crystal, system, theory, remark, result
isolated neutral Y–Hg atom pair, "lowest-lying state found, measured from the free-atom dissociation limit", scalar-relativistic MP2, not checked against measurements, interatomic potential energy U(r) at r = 3 Å -0.145 eV
isolated neutral As–Te atom pair, "lowest-lying state found, measured from the free-atom dissociation limit", scalar-relativistic ωB97M-V, not checked against measurements; the basis may hold a barely bound electron too tightly, interatomic potential energy U(r) at r = 0.4 Å 4877.1 eV
an isolated pair of neutral F and Cs atoms, "lowest electronic state found, relative to the separate atoms", scalar-relativistic ωB97M-V, not checked against measurements, interatomic potential energy U(r) at r = 0.2 Å 8862.7 eV; interatomic potential energy U(r) at r = 0.25 Å 5457.8 eV; interatomic potential energy U(r) at r = 0.3 Å 3614.8 eV; interatomic potential energy U(r) at r = 0.35 Å 2522.2 eV; interatomic potential energy U(r) at r = 0.4 Å 1801.1 eV; interatomic potential energy U(r) at r = 0.45 Å 1302.5 eV
isolated neutral F–Hf atom pair, "lowest-lying state found, measured from the free-atom dissociation limit", scalar-relativistic PBE0, not checked against measurements, interatomic potential energy U(r) at r = 0.5 Å 939.2 eV; interatomic potential energy U(r) at r = 0.6 Å 509.9 eV; interatomic potential energy U(r) at r = 0.7 Å 282.4 eV
isolated neutral Hf–Pb atom pair, "lowest-lying state found, measured from the free-atom dissociation limit", scalar-relativistic Hartree-Fock, not checked against measurements, interatomic potential energy U(r) at r = 1 Å 340.9 eV; interatomic potential energy U(r) at r = 1.1 Å 220.5 eV
isolated neutral Cr–Sb atom pair, "lowest-lying state found, measured from the free-atom dissociation limit", scalar-relativistic CCSD(T), not checked against measurements, interatomic potential energy U(r) at r = 1 Å 168.2 eV; interatomic potential energy U(r) at r = 1.1 Å 111.7 eV; interatomic potential energy U(r) at r = 1.2 Å 73.19 eV; interatomic potential energy U(r) at r = 1.3 Å 47.98 eV; interatomic potential energy U(r) at r = 1.4 Å 31.57 eV; interatomic potential energy U(r) at r = 1.5 Å 20.51 eV
an isolated pair of neutral H and Pt atoms, "lowest electronic state found, relative to the separate atoms", scalar-relativistic ωB97M-V, not checked against measurements, interatomic potential energy U(r) at r = 0.3 Å 517.9 eV; interatomic potential energy U(r) at r = 0.35 Å 356.3 eV; interatomic potential energy U(r) at r = 0.4 Å 251.8 eV
an isolated pair of neutral B and Sb atoms, "lowest electronic state found, relative to the separate atoms", scalar-relativistic CCSD(T), not checked against measurements, interatomic potential energy U(r) at r = 0.125 Å 11576.4 eV; interatomic potential energy U(r) at r = 0.15 Å 8440.9 eV; interatomic potential energy U(r) at r = 0.2 Å 4967.4 eV; interatomic potential energy U(r) at r = 0.25 Å 3119.2 eV; interatomic potential energy U(r) at r = 0.3 Å 2051.0 eV; interatomic potential energy U(r) at r = 0.35 Å 1413.4 eV
isolated neutral Hf–Bi atom pair, "lowest-lying state found, measured from the free-atom dissociation limit", scalar-relativistic CCSD(T), "not checked against measurements; lacks spin-orbit coupling, which matters here", interatomic potential energy U(r) at r = 1.2 Å 148.6 eV; interatomic potential energy U(r) at r = 1.3 Å 99.21 eV; interatomic potential energy U(r) at r = 1.4 Å 66.69 eV; interatomic potential energy U(r) at r = 1.5 Å 44.51 eV; interatomic potential energy U(r) at r = 1.6 Å 29.71 eV; interatomic potential energy U(r) at r = 1.8 Å 12.37 eV
an isolated pair of neutral Na and Ag atoms, "lowest electronic state found, relative to the separate atoms", scalar-relativistic ωB97M-V, not checked against measurements, interatomic potential energy U(r) at r = 0.5 Å 1011.4 eV; interatomic potential energy U(r) at r = 0.6 Å 571.3 eV; interatomic potential energy U(r) at r = 0.7 Å 342.1 eV; interatomic potential energy U(r) at r = 0.8 Å 214.4 eV; interatomic potential energy U(r) at r = 0.9 Å 138.5 eV; interatomic potential energy U(r) at r = 1 Å 90.80 eV
isolated neutral Co–Bi atom pair, "lowest-lying state found, measured from the free-atom dissociation limit", scalar-relativistic LDA, not checked against measurements, interatomic potential energy U(r) at r = 0.8 Å 488.7 eV; interatomic potential energy U(r) at r = 0.9 Å 301.6 eV
isolated neutral Zn–Ag atom pair, "lowest-lying state found, measured from the free-atom dissociation limit", scalar-relativistic LDA, not checked against measurements, interatomic potential energy U(r) at r = 1.3 Å 38.45 eV; interatomic potential energy U(r) at r = 1.4 Å 23.86 eV; interatomic potential energy U(r) at r = 1.5 Å 14.61 eV; interatomic potential energy U(r) at r = 1.6 Å 8.716 eV; interatomic potential energy U(r) at r = 1.8 Å 2.562 eV; interatomic potential energy U(r) at r = 2 Å 0.131 eV
isolated neutral Pt–Hg atom pair, "lowest-lying state found, measured from the free-atom dissociation limit", scalar-relativistic PBE0, "not checked against measurements; lacks spin-orbit coupling, which matters here", interatomic potential energy U(r) at r = 1.2 Å 150.3 eV; interatomic potential energy U(r) at r = 1.3 Å 97.78 eV; interatomic potential energy U(r) at r = 1.4 Å 63.31 eV; interatomic potential energy U(r) at r = 1.5 Å 40.77 eV; interatomic potential energy U(r) at r = 1.6 Å 25.95 eV; interatomic potential energy U(r) at r = 1.8 Å 9.742 eV
isolated neutral Ti–Xe atom pair, "lowest-lying state found, measured from the free-atom dissociation limit", scalar-relativistic Hartree-Fock, not checked against measurements, interatomic potential energy U(r) at r = 0.25 Å 11899.3 eV; interatomic potential energy U(r) at r = 0.3 Å 7658.1 eV; interatomic potential energy U(r) at r = 0.35 Å 5181.8 eV; interatomic potential energy U(r) at r = 0.4 Å 3655.0 eV; interatomic potential energy U(r) at r = 0.45 Å 2668.5 eV; interatomic potential energy U(r) at r = 0.5 Å 1974.3 eV
isolated neutral He–O atom pair, "lowest-lying state found, measured from the free-atom dissociation limit", scalar-relativistic ωB97M-V, not checked against measurements, interatomic potential energy U(r) at r = 0.25 Å 275.1 eV; interatomic potential energy U(r) at r = 0.3 Å 178.4 eV; interatomic potential energy U(r) at r = 0.35 Å 117.9 eV; interatomic potential energy U(r) at r = 0.4 Å 78.92 eV; interatomic potential energy U(r) at r = 0.45 Å 53.36 eV; interatomic potential energy U(r) at r = 0.5 Å 36.37 eV
isolated neutral Si–Ar atom pair, "lowest-lying state found, measured from the free-atom dissociation limit", scalar-relativistic MP2, not checked against measurements, interatomic potential energy U(r) at r = 1 Å 80.05 eV; interatomic potential energy U(r) at r = 1.1 Å 53.46 eV; interatomic potential energy U(r) at r = 1.2 Å 35.28 eV; interatomic potential energy U(r) at r = 1.3 Å 23.26 eV; interatomic potential energy U(r) at r = 1.4 Å 15.40 eV; interatomic potential energy U(r) at r = 1.5 Å 10.28 eV